cubic Ca3 Hg3 Sb4 (#220) by r²SCAN → net moment 0.00 μB/atom
hexagonal Be2 Sc1 (#191) by r²SCAN → bulk modulus 92 GPa
tetragonal Ge2 Nd1 Zn2 (#139), (110) surface plane by r²SCAN → surface energy 0.68 J/m2
tetragonal Al1 B2 W2 (#127) by r²SCAN+rVV10 → bulk modulus 308 GPa
tetragonal As24 B22 Be1 Ge1 (#111) by r²SCAN+rVV10 → shear modulus 126 GPa, Young's modulus 288 GPa
tetragonal Cd4 Cs2 Hg2 Te7 (#102) by HSE → energy of formation -0.65 eV/atom
hexagonal B6 Ti1 Zr2 (#191), spin-orbit: if heavy by r²SCAN → resistivity at 300 K of a square wire 8 nm wide in r2SCAN, with any correction for spin-orbit coupling 29.4 μΩ cm
cubic Ga3 Ge1 Mg3 Nb1 Ni8 (#221) by r²SCAN → net moment 0.00 μB/atom
Cu3PS4 (I-42m), gap: HSE06, wavelength: 193, period: 100, width: 30, height: 150 by Meep, on r²SCAN with the gap of HSE06 → wire-grid extinction ratio at 193 nm 37.5 dB, wire-grid transmittance at 193 nm 24 %
orthorhombic K2 S2 Te1 (#36), start: r²SCAN by G₀W₀@r²SCAN → least direct gap by G0W0 from r2SCAN 2.35 eV, excess of the least direct gap over the band gap by G0W0 from r2SCAN 0.10 eV
trigonal C1 I1 N1 Pb1 (#156) by optB86b-vdW → density 5.18 g/cm³, energy above competing phases 442 meV/atom
rhombohedral As2 S1 Te2 (#166) by HSE → calculated least direct gap 1.11 eV